Computed values

formula & system & method & remark & change in adsorption energy from the clean surface (positive if weaker) [eV] \\
\hline
HCOO adsorbed on Ru(0001) precovered with 2,4-dimethylpentadienyl at 1.3 per nm² & 1.59 nm² cell, dmpd: 2,4-dimethylpentadienyl & rev-vdW-DF2 & this method missed its lab check on clean surfaces; the clean surface's cell may differ in width & -0.09 \\
NH$_2$NH adsorbed on Mo(110) already carrying 1.1 C$_6$H$_6$ adsorbates per square nanometre & A = 1.75 nm² & rev-vdW-DF2 & this method missed its lab check on clean surfaces; the clean surface's cell may differ in width & 0.10 \\
CH$_3$OH on the Ir(111) surface at a hexafluoroacetylacetonate precoverage of 1.9 nm⁻² & 1.61 nm² cell, hfac: hexafluoroacetylacetonate & RPBE//rev-vdW-DF2 & the same calculation in rev-vdW-DF2 missed its lab check on clean surfaces; the clean surface's cell may differ in width & 0.31 \\
atomic Si adsorbed on Rh(211) precovered with 4.5 Si per nm² & 1.78 nm² cell & RPBE//rev-vdW-DF2 & the same calculation in rev-vdW-DF2 missed its lab check on clean surfaces; the clean surface's cell may differ in width & 0.64 \\